Calculations on a neutral vacancy on the copper sublattice (V(Cu)) in CoCuAl (P3m1, no. 156) (27-atom cell) with r²SCAN yield a N(E) within ~0.4 eV of EF of 0.518 states/eV per atom, a spin polarization near the Fermi level of -32.32 %, a net μ_spin per cell of 13.04 Bohr magnetons and a largest atomic spin magnetic moment of 1.559 Bohr magnetons.
Calculations on auricupride (AuCu3) with GAM yield a N(E) within ~0.4 eV of EF of 0.303 states/eV per atom.